{"compound": "RuPt intermetallic", "space_group": "P4/nmm", "method": "r2SCAN", "softest optical mode frequency at q = 0 (negative if unstable) [1/cm]": 89.91, "e-ph resistivity at 300 K (I ∥ ab) [micro-ohm cm]": 7.797, "phonon-limited resistivity along the c axis at 300 K [micro-ohm cm]": 14.76, "electron-phonon mass enhancement parameter λ": 0.471, "electronic mean free path at T = 300 K [nm]": 7.537}
{"compound": "MgAg2GeSe4", "space_group": "I-42m", "method": "PBEsol", "softest optical mode frequency at q = 0 (negative if unstable) [1/cm]": 31.37}
{"compound": "MgB2SiO6", "space_group": "R-3", "method": "PET-MAD-S 1.6 (machine-learned potential)", "softest optical mode frequency at q = 0 (negative if unstable) [1/cm]": 285.4, "directionally averaged lattice thermal conductivity κL at 300 K [W/(m·K)]": 22.39, "κ_lat ⊥ c at 300 K [W/(m·K)]": 26.25, "κph ∥ c at 300 K [W/(m·K)]": 14.65, "isotropic average of the lattice thermal conductivity tensor at 300 K in the absence of isotopic disorder [W/(m·K)]": 23.00}
{"compound": "Hf3GeO8", "space_group": "Pmmm", "method": "r²SCAN+D3(BJ)", "softest optical mode frequency at q = 0 (negative if unstable) [1/cm]": 57.28, "direction-averaged optical dielectric constant": 4.444, "orientationally averaged refractive index in the long-wavelength limit": 2.108}